DFT results

Compound	Symmetry	System	Method	Isotropic part of the surface stress tensor (positive for tension) [N/m]
U$_{2}$Co$_{2}$In(100) surface	P4/mbm	outermost layer U, subsurface Co	DFT-r2SCAN	0.6
La$_{6}$Mg$_{5}$Ga(100) surface	Cmmm	outermost layer La$_{6}$Mg$_{5}$Ga, subsurface La$_{6}$Mg$_{5}$Ga	DFT-r2SCAN	0.4
tetragonal potassium hydrogen difluoride(100) surface	-	outermost layer F, subsurface KH	DFT-r2SCAN	-0.1
CsCl-type SmZn(110) surface	-	outermost layer SmZn, subsurface SmZn	DFT-r2SCAN	1.1
zinc tetracyanonickelate(100) surface	P4$_{2}$/mcm	outermost layer half a layer of Zn, subsurface 2 N	DFT-r2SCAN	-0.4
La$_{2}$PdGa$_{10}$(101) surface	I4/mmm	outermost layer Ga, subsurface Ga, Ga, Ga and La	DFT-r2SCAN	2.0
LaIr$_{4}$B$_{4}$(130) surface	P4$_{2}$/n	outermost layer B, subsurface B and Ir	DFT-r2SCAN	1.3
Li3LaAs2	P-3m1	(01-11) surface, ending in half a plane of Li over Li and As	DFT-r2SCAN	0.6
YScZn$_{2}$Sn$_{2}$(10-14) surface	P6$_{3}$/mmc	outermost layer Zn, subsurface Sn	DFT-r2SCAN	1.4
FeMoN$_{2}$(10-10) surface	P6$_{3}$/mmc	outermost layer N, subsurface FeMo	DFT-r2SCAN	4.0
La$_{2}$Sn$_{5}$(171) surface	Cmmm	outermost layer La$_{2}$Sn$_{5}$, subsurface La$_{2}$Sn$_{5}$	DFT-r2SCAN	0.4
tetragonal copper manganese arsenide(111) surface	P4/nmm	outermost layer As, subsurface Mn	DFT-r2SCAN	2.2